Computed values

| Crystal | Case | Theory | Remark | Apparent activation energy relative to the gas-phase reactant [eV] |
|---|---|---|---|---|
| Ru(cymene)(chd)* → Ru(cyclo[C(CH(CH₃)₂)CHCHC(CH₂)CHCH])(chd)* + H* on Ru(0001) with 5.7 CO/nm² preadsorbed | 1.59 nm² cell, chd: 1,3-cyclohexadiene, cymene: p-cymene | optB88-vdW//rev-vdW-DF2 | the same calculation in rev-vdW-DF2 missed its lab check on clean surfaces' barriers; any barrier to entering the layer is left out | -1.40 |